Computed values

trigonal Cd2SeS [P3m1], 3 + 3 superlattice; DFT-HSE06; ρ: 5.119 g/cm3; average nearest-neighbor distance ⟨dNN⟩: 2.591 Å; lattice parameter along the a axis: 4.258 Å; lattice constant c: 20.82 Å; average bond length from Se to its 4 closest atoms: 2.641 Å; average bond length from S to its 4 closest atoms: 2.572 Å
MoWO6 [P3], 1 + 1 superlattice; DFT (LDA); hole effective mass mh* harmonically averaged over directions: 8.085 mₑ; polycrystalline shear modulus in the Voigt-Reuss-Hill approximation: 73.31 GPa; Young's modulus E in the Hill approximation: 180.3 GPa; highest Γ-point phonon frequency of the simulation cell: 999.7 cm⁻¹; ν_VRH: 0.230; polycrystalline longitudinal sound velocity: 5.545 km s⁻¹
tetragonal BaSrMg2Co2Ga4 [P4/mmm], 2 + 2 superlattice; DFT-HSE06 (remark: doubtful: it includes the strain energy of another functional's geometry); formation energy: -0.2 eV/atom
tetragonal ScCu2Ag2Sn [P-4m2], 2 + 2 superlattice; rMS-RPBEl; electronic DOS in a window of about ±0.4 eV centered on the Fermi energy: 0.406 states/eV per atom
monoclinic TaNb3Co2Ni2 [Cm], 2 + 2 superlattice; DFT-HSE06; V/N: 14 A^3/atom
PbZnSeTe, sheet, two layers, parallel, Se over Zn; r2SCAN+D3(BJ) (remark: doubtful); electron affinity: 4.3 eV
trigonal Ni2Au [P-3m1]; SevenNet-l3i5 (machine-learned potential); bulk modulus B0: 150 GPa
monoclinic Sc3CuPt [P2/c], 2 + 2 superlattice; DFT-r2SCAN; electronic DOS in a window of about ±0.4 eV centered on the Fermi energy: 0.781 states/eV per atom
rhombohedral Cr3Mo3Si2 [R32], 1 + 1 superlattice; DFT-PBEsol; formation energy: -0.3 eV/atom
Ca4Mg3Cd [Im-3m]; DFT-r2SCAN; V/N: 30 A^3/atom
Hf2ZrTiC2Si2 [Pm], 1 + 1 superlattice; SevenNet-l3i5 (machine-learned potential); Debye temperature (elastic): 450.8 K
tetragonal CaGeN [P4/nmm]; vdW-DF3-opt1; formation energy: -0.9 eV/atom